Calculated properties

According to PBEsol, Bi1 Ga2 Sb1 [R3m] has a formation energy per atom of -0.03 eV per atom.
At the LDA level, Hf2Co4SiGe [P4/mmm] (1 + 1 superlattice) shows a formation energy per atom of -0.44 eV per atom.